{"compound": "monoclinic NaCoH₂BP₂O₉", "space_group": "P2₁/c", "method": "r²SCAN+U", "magnetic polarization J [T]": 0.21}
{"compound": "Cu3GaV4O14", "space_group": "P1", "method": "r²SCAN+U", "magnetic polarization J [T]": 0.081}
{"compound": "Li8NpS6", "space_group": "R-3", "method": "r2SCAN", "magnetic polarization J [T]": 0.13}
{"compound": "tetragonal Co₂MnS₄", "space_group": "P4₁22", "method": "r2SCAN", "magnetic polarization J [T]": 0.10, "DOS spin polarization at E_F [%]": 94}
{"compound": "rhombohedral MgHf₂Rh₄Sn", "space_group": "R-3m", "method": "r2SCAN", "magnetic polarization J [T]": 0.082, "DOS spin polarization at E_F [%]": -6}
{"compound": "orthorhombic La₂Zn₃", "space_group": "Cmcm", "method": "r2SCAN", "magnetic polarization J [T]": 0.039, "DOS spin polarization at E_F [%]": 12}
{"compound": "monoclinic Sr₆FeRu₂O₁₂", "space_group": "C2/m", "method": "r²SCAN+U", "magnetic polarization J [T]": 0.40, "DOS spin polarization at E_F [%]": -100}
{"compound": "CrCoIr2", "space_group": "Cmcm", "method": "r2SCAN", "magnetic polarization J [T]": 0.081, "DOS spin polarization at E_F [%]": -30}
{"compound": "monoclinic VWP₄", "space_group": "Cm", "method": "r2SCAN", "magnetic polarization J [T]": 0.079, "DOS spin polarization at E_F [%]": 6}
{"compound": "orthorhombic EuSO₄", "space_group": "Pnma", "method": "r2SCAN", "magnetic polarization J [T]": 1.06}
{"compound": "CeGaO3", "space_group": "Pnma", "method": "r²SCAN+U", "magnetic polarization J [T]": 0.20}
{"compound": "monoclinic MnFe₃P₂", "space_group": "Pm", "method": "r2SCAN", "magnetic polarization J [T]": 1.39, "DOS spin polarization at E_F [%]": -1}
{"compound": "YScHg", "space_group": "P21/m", "method": "r2SCAN", "magnetic polarization J [T]": 0.018, "DOS spin polarization at E_F [%]": 29}
{"compound": "trigonal TlGaPaCl₆", "space_group": "P-31c", "method": "r²SCAN+rVV10", "magnetic polarization J [T]": 0.039}
{"compound": "orthorhombic Cs₂Pu₂Cl₇", "space_group": "Cmmm", "method": "r²SCAN+U", "magnetic polarization J [T]": 0.34, "DOS spin polarization at E_F [%]": 100}
{"compound": "hexagonal Nb₂MnNi₃", "space_group": "P6₃/mmc", "method": "r2SCAN", "magnetic polarization J [T]": 0.38, "DOS spin polarization at E_F [%]": 30}
{"compound": "tetragonal ordered Ba₀.₈Sr₀.₂", "space_group": "I4/m", "method": "r2SCAN", "magnetic polarization J [T]": 0.004, "DOS spin polarization at E_F [%]": 51}
{"compound": "monoclinic BaSr₈In₂", "space_group": "C2/m", "method": "r2SCAN", "magnetic polarization J [T]": 0.013, "DOS spin polarization at E_F [%]": 16}
{"compound": "tetragonal Sc₂RhPt₉", "space_group": "P4/mmm", "method": "r2SCAN", "magnetic polarization J [T]": 0.15, "DOS spin polarization at E_F [%]": -17}
{"compound": "tetragonal CrFe₂Pt", "space_group": "P4/mmm", "method": "r2SCAN", "magnetic polarization J [T]": 0.43, "DOS spin polarization at E_F [%]": -72}
{"compound": "hexagonal Ti₅Ga₄", "space_group": "P6₃/mcm", "method": "r2SCAN", "magnetic polarization J [T]": 0.20, "DOS spin polarization at E_F [%]": 0.0}
{"compound": "orthorhombic PuClF₂", "space_group": "Cmcm", "method": "r²SCAN+U", "magnetic polarization J [T]": 0.83}
{"compound": "monoclinic Tl₃Cr₂HfS₆", "space_group": "C2/m", "method": "r2SCAN", "magnetic polarization J [T]": 0.28, "DOS spin polarization at E_F [%]": 11}
{"compound": "tetragonal YZrBi", "space_group": "P4/nmm", "method": "r²SCAN+rVV10", "magnetic polarization J [T]": 0.075, "DOS spin polarization at E_F [%]": -27}
{"compound": "rhombohedral PuI₂F", "space_group": "R3m", "method": "r²SCAN+rVV10", "magnetic polarization J [T]": 0.49}
{"compound": "orthorhombic Sc₃BBi", "space_group": "Cmmm", "method": "r2SCAN", "magnetic polarization J [T]": 0.065, "DOS spin polarization at E_F [%]": -11}
{"compound": "monoclinic Co₃V(PO₄)₄", "space_group": "Pm", "method": "r²SCAN+U", "magnetic polarization J [T]": 0.087}
{"compound": "VPd11", "space_group": "Cmmm", "method": "r2SCAN", "magnetic polarization J [T]": 0.015, "DOS spin polarization at E_F [%]": -25}
{"compound": "NaCuNpCl6", "space_group": "P-31c", "method": "r²SCAN+U+rVV10", "magnetic polarization J [T]": 0.16}
{"compound": "monoclinic Ag₃ZrCl₂F₆", "space_group": "C2/m", "method": "r2SCAN", "magnetic polarization J [T]": 0.055, "DOS spin polarization at E_F [%]": -82}
{"compound": "TiVSe4", "space_group": "P2/m", "method": "r²SCAN+rVV10", "magnetic polarization J [T]": 0.11, "DOS spin polarization at E_F [%]": 59}
{"compound": "orthorhombic Sc₅Bi₂As₂", "space_group": "Cmce", "method": "r2SCAN", "magnetic polarization J [T]": 0.15, "DOS spin polarization at E_F [%]": 27}